DFT results

Mg3Sc6Hf2Te16 (P-3m1, #164); r2SCAN+rVV10; K0: 34 GPa
Sr12CoMo11O48 (C2); r2SCAN+U; K0: 73 GPa
FeGa7(BAs4O16)(AsO4)5 (C2, #5); r2SCAN meta-GGA; K0: 40 GPa
MnIr2Au2Al (P4mm); r2SCAN meta-GGA; K0: 185 GPa
TiTa3Os4Ir4Zn3Al (P-43m, #215); r2SCAN meta-GGA; K0: 273 GPa
ZrPdAu (Pnma, #62); r2SCAN meta-GGA; K0: 165 GPa
Hf4In3C2 (P-6m2, #187); r2SCAN meta-GGA; K0: 123 GPa
KZr2CO2 (P-3m1, #164); r2SCAN meta-GGA; K0: 140 GPa
HfGe2 (P4/nmm); r2SCAN meta-GGA; K0: 119 GPa
ordered TiGe0.5Si1.5 (Pmma, #51); r2SCAN meta-GGA; K0: 130 GPa
CsSc4Ir12Be2Ge2 (I4/mmm, #139); r2SCAN meta-GGA; K0: 104 GPa
InSeF (C2/m, #12); r2SCAN+rVV10; K0: 30 GPa
NaSc2Ti6Mo2N11 (R-3m, #166); r2SCAN meta-GGA; K0: 243 GPa
Zn3Mo2O9 (P21/m, #11); r2SCAN meta-GGA; K0: 51 GPa
Bi24Cu7FeO48 (C2); r2SCAN+U; K0: 41 GPa
potassium dihydrogen vanadate (P212121, #19); r2SCAN meta-GGA; K0: 26 GPa